DFT results

At the PBEsol level, random substitution of aluminum by silver in aluminum [Fm-3m, no. 225] (c = 5.8/100 per lattice site) shows a typical spacing from one silver atom to the closest other silver atom of 3.64 angstrom, a typical distance d(Ag–Al) to the closest Al atom of 2.83 angstrom and a typical spacing from one aluminum atom to the closest other aluminum atom of 2.83 angstrom.